According to AMSET (r2SCAN's bands fitted to HSE06's, without spin-orbit coupling), MgZn5O6 [Cm] (temperature: 300, bands: hse06, carriers: electrons, doping: 19) has a fraction of electron scattering due to polar phonons in the pure crystal at 300 K of 65 %, a polar optical phonon scattering rate of electrons in the pure crystal at 300 K of 18.5 per ps, a Seebeck coefficient calculated with AMSET at 300 K and an electron concentration of 10¹⁹ cm⁻³ of -130 μV/K and an AMSET peak σS² along the most favourable axis divided by σS² along the least favourable axis at equal n-type doping and 300 K of 1.1.
At the AMSET (r2SCAN's bands fitted to HSE06's, with spin-orbit coupling) level, defect chalcopyrite zinc indium telluride (temperature: 300, bands: hse06, carriers: electrons, doping: 19) shows a fraction of electron scattering due to polar phonons in the pure crystal at 300 K of 96 %, a polar optical phonon scattering rate of electrons in the pure crystal at 300 K of 21.9 per ps, an electrical conductivity at an electron concentration of 10¹⁹ cm⁻³ and 300 K (AMSET) of 683 S/cm and a Seebeck coefficient calculated with AMSET at 300 K and an electron concentration of 10¹⁹ cm⁻³ of -117 μV/K.